Calculated properties

With DFT-LDA, we obtain for AlCo₃Cu₄ (P3m1) a density of states within about 0.4 eV of the Fermi energy of 0.739 states/eV per atom, a spin polarization near the Fermi level of -46.77 % and a maximum local spin moment of 1.562 μB.